Simulation summary

We ran PBEsol on Cl_Se (next to 1 Si and 1 Sn) in SnGe2SiSe8 in P2, monoclinic (1 of 16 replaced) and found that its total spin magnetic moment of the cell is 0.981 μ_B and its highest spin magnetic moment among all atomic sites is 0.185 μ_B. We ran PBEsol on neutral V_F in MnHfF6 in Fm-3m, cubic (simulation box of 32 atoms) and found that its total spin magnetic moment of the cell is 19 μ_B and its highest spin magnetic moment among all atomic sites is 4.369 μ_B. When Ba substituting for Hf in HfSiO4 in I41/amd (1 in 8) is calculated with revTPSS, the total spin magnetic moment of the cell is 2 μ_B and the highest spin magnetic moment among all atomic sites is 0.184 μ_B. We ran r²SCAN+rVV10 on Si_P in BaMnP2S8 in P-3, trigonal (1 of 6 replaced) and found that its total spin magnetic moment of the cell is 8 μ_B and its highest spin magnetic moment among all atomic sites is 3.110 μ_B. When neutral P_Cu in Sr2CoCuP2 in P-6m2, hexagonal (simulation box of 24 atoms) is calculated with r2SCAN (remark: doubtful), the total spin magnetic moment of the cell is 5.241 μ_B. When Pb_Al in ScInAl2N4 in C2/m, monoclinic (1 of 8 replaced) is calculated with r²SCAN+rVV10, the total spin magnetic moment of the cell is 0.998 μ_B and the highest spin magnetic moment among all atomic sites is 0.189 μ_B. We ran r2SCAN on Lu substituting for La in LiLa2FeO6 in R-3 (1 in 8) (remark: not the ground state) and found that its total spin magnetic moment of the cell is 12 μ_B and its highest spin magnetic moment among all atomic sites is 2.453 μ_B. We ran r2SCAN on Ga substituting for Cd in CsGdCdSe3 in Cmcm (1 in 6) (remark: doubtful) and found that its total spin magnetic moment of the cell is 42 μ_B and its highest spin magnetic moment among all atomic sites is 6.994 μ_B.